Calculated properties

compound, symmetry, functional, enthalpy of formation [eV atom⁻¹], experiment
In3GaP4, I-42m, DFT (r2SCAN), -0.40, -
CuAsO4, C2/c, r2SCAN+U, -1.00, -
Sr4Zr3TiO12, P-1, hybrid DFT (HSE06), -3.37, -
SrCuBi, P63/mmc, DFT (r2SCAN), -0.65, -
Y3MgIn2, Cmmm, DFT (r2SCAN), -0.49, -
KCu2TaSe4, Ama2, DFT (r2SCAN), -0.86, -
Hg5Te4S, R3m, HSEsol, -0.24, -
Tl6WO12, R-3, r2SCAN+rVV10, -1.17, -
Ba3Lu4O9, R32, r2SCAN0, -3.50, -
CaSmGa4, F-43m, DFT (r2SCAN), -0.55, -
CuCd2GaS4, I-42m, hybrid DFT (HSE06), -0.73, -
chalcopyrite cadmium silicon arsenide, -, DFT (r2SCAN), -0.20, "formation enthalpy = -74.5 kJ/mol, or -0.193 eV/atom"